Computed values

At the r²SCAN+rVV10 level, Nb₃Si₂(100) [P4/mbm]/CaO(100) [Fm3̄m] (remark: this method failed a lab check: work of separation) shows a work of separation of 2.02 J/m².
At the r²SCAN+rVV10 level, P-3m1 SnSe2(0001) on I4/mmm RbAgO(100) shows a work of separation of 0.206 J/m², a shortest distance across of 3.40 Å and an interface dipole of 2.21 eV.
At the a dielectric-dependent hybrid + SOC level, the interface of CaSnO₃ with K₀.₅Na₀.₅SbO₃, pseudomorphic on GdScO₃(001) (remark: this method failed a lab check: barrier for electrons) shows an electron barrier from the first layer into the second of -2.59 eV.
According to HSE06 with r²SCAN's spin-orbit shift, the 2D heterostructure PtSeS/HfSe₂ has a calculated lower sheet's gap of 1.13 eV and a calculated upper sheet's gap of 2.11 eV.
At the r²SCAN+rVV10 with HSE06 band edges level, Sr₄As₂O(001) [I4/mmm] with a CaO(100) [Fm3̄m] overlayer shows a valence offset (film less substrate) of -2.63 eV and a conduction offset (film less substrate) of 0.936 eV.
According to r²SCAN+rVV10 with HSE06 band edges, La₄Ti₃O₁₂(0001) [R3̄] with an YScO₃(110) [Pnma] overlayer has a valence offset (film less substrate) of 0.722 eV and a conduction offset (film less substrate) of 2.53 eV.
According to r²SCAN+rVV10 with HSE06 band edges, InSe(0001) [P6₃/mmc] with a MgMoO₄(110) [C2/m] overlayer has a valence offset (film less substrate) of -2.18 eV and a conduction offset (film less substrate) of 1.82 eV.
According to r²SCAN, NiTi2Te6 (P-3m1) has a shear modulus of 17 GPa and a Young's modulus of 42 GPa.
At the r²SCAN+rVV10 level, Fm-3m NaCl(100) on I-42d CuGaS2(110), fit 2 shows a work of separation of 0.318 J/m², a shortest distance across of 2.44 Å and an interface dipole of -1.35 eV.
At the r²SCAN+rVV10 level, Nb3 Si1 Te6 (No. 62) (remark: the magnetic order is undecided) shows a largest atomic moment of 0.17 μB, a magnetisation of 0.02 T, a size of the spin polarisation at Fermi level of 8 % and a lead of parallel spins over the best other order of 0.0 meV per magnetic atom.
At the r²SCAN level, the (041) Be2 Ni2 Ru1 Th1 surface (No. 65) (spin-restricted) shows a work function of 3.86 eV.
According to r²SCAN+rVV10 with HSE06 band edges, Pm-3m TmAu(100) on P42/mnm TiO2(100) (remark: this method failed a lab check: a barrier's change between two metals on one substrate; 4f levels left out) has an electron barrier of 0.456 eV and a hole barrier of 2.92 eV.